When Co solute at the Σ9 (221)[1-10] STGB in fcc Cu (substituting for Cu, 2.61 solute atoms per nm²) is calculated with DFT-PBEsol (remark: the solute's site lies off the boundary plane), the magnetic moment of the Co solute is 1.08 μB. When diffusion of interstitial Ag in beta-gallium sesquioxide (path: the lowest for long-range travel along one line, charge +1) is calculated with DFT-HSE06 (remark: not checked against measurements), the lowest principal value of the saddle's elastic dipole less the ground state's orientation average (positive if it expands the crystal) is -1.8 eV, the middle principal value of the saddle's elastic dipole less the ground state's orientation average (positive if it expands the crystal) is 0.2 eV and the highest principal value of the saddle's elastic dipole less the ground state's orientation average (positive if it expands the crystal) is 0.3 eV. We ran HSE06 on r2SCAN geometries on an O atom (bonded to 3 In and 1 Ga at 1.93 to 2.26 Å) in InGaZnO4 in the amorphous state (defect-free, quenched sample 8) (remark: such values missed their lab check; a learned potential made the glass) and found that its quadrupole coupling C_Q of ¹⁷O is -2.15 MHz. We ran DFT-HSE06 on a vacancy adjacent to a vacancy in Si (elemental silicon) (charge -1, spin 1/2, about Cs symmetry, nucleus: Si with 4 Si at 2.35 to 2.37 Å, 8.86 Å from the atom with the most spin, mean of 2 alike) (remark: the ground state is unsure; may not be the lowest state of this charge; may be spin-contaminated; not the lowest state that a search found) and found that its net spin on the atom (in its Voronoi cell) is -0.031 electrons, its net s spin on the atom (in its PAW sphere) is -0.003 electrons, its net p spin on the atom (in its PAW sphere) is -0.011 electrons and its net d spin on the atom (in its PAW sphere) is -0.001 electrons. When substitutional F on the N site in the TiN(001)/m-HfO2(010)/TiN(001) metal–insulator–metal stack (in the electrode's outer plane at interface 1, at a site bonded to 5 Ti, 9.4×10¹³ per cm²) is calculated with DFT-HSE06 (remark: one site in one model), the Bader charge of the F atom is -0.89 e. When the gas-phase dissociative electron attachment e⁻ + La(OMe)3 → La(OMe)2⁻ + OCH3 is calculated with B2GP-PLYP-D3(BJ)//ωB97X-D3(BJ) (remark: not checked against measurements), the thermochemical threshold energy at 0 K is 3.98 eV. We ran RPBE//r2SCAN+rVV10 on the etch step *ReBr + *Br → ReBr2(g) (the Re is an adatom, and takes Br from the terrace) on Re(0001) + 3.8 Br nm⁻² (terrace) (1.05 nm² cell) (remark: not checked against measurements; the open-shell product is less sure) and found that its reaction energy (to the separated products) is 4.61 eV, its desorption energy of the gaseous product is 4.30 eV and its desorption energy of the gaseous product (from its lowest adsorbed form found) is 4.54 eV. When Al(CH3)2Cl* + TiCl4* → Al(CH3)2Cl2* + TiCl3* on Al3Ti(110) (Al termination) is calculated with optB88-vdW//rev-vdW-DF2 (remark: the same calculation in rev-vdW-DF2 missed its lab check; an adsorbate has partly split; close to its periodic image, so may depend on the cell's size), the activation barrier from the separately adsorbed reactants is 0.99 eV. We ran RPBE//rev-vdW-DF2 on the elementary step Ti(NH2)Cl3* + H* → Ti(NH2)Cl2* + HCl* on N/Ti-terminated TiN(100) (remark: freeing the products takes more than this barrier; only an estimate, as no saddle converged; a reactant or product has no intact minimum) and found that its activation barrier from the separately adsorbed reactants is 1.98 eV. When oxygen interstitial near the interface between orthorhombic HfO2(100) and amorphous SiO2 (1.3 Å into the amorphous SiO2 from interface 1, bonded to 1 O + 1 Si at charge 0, bonded to 1 Hf + 1 Si at charge -2) is calculated with DFT-HSE06 (remark: one site in one model; this method missed its lab check), the isotropic O-17 hyperfine coupling of the atom with the most spin (charge state -1) is -42.9 MHz. When the antiphase boundary with (110) as its boundary plane in cubic InSb (indium monoantimonide) (F-43m, #216) (after sliding sideways from the ideal structure, under 2% tensile biaxial strain in the plane, repeated every 30 Å) is calculated with HSE06 on r2SCAN geometries (remark: not checked against measurements; the cell has little or no gap; a shift away from the gap comes only from the repetition), the computed band gap narrowing is 0.046 eV, the valence band edge relative to the perfect crystal's is 0.223 eV and the conduction band edge relative to the perfect crystal's is 0.177 eV. When Al_Ni at the 35.4° Σ27 (1 -4 1)/(-11 -4 5) asymmetric GB in NiAl (CsCl structure) (lowest arrangement found, 3.83 antisite atoms per nm²) is calculated with PBEsol + Landauer transport (remark: the same calculation in r2SCAN missed its lab check on pure metals' clean boundaries; includes any change in the boundary's own structure), the specific resistance added to the clean boundary's is 0.212 fΩ m².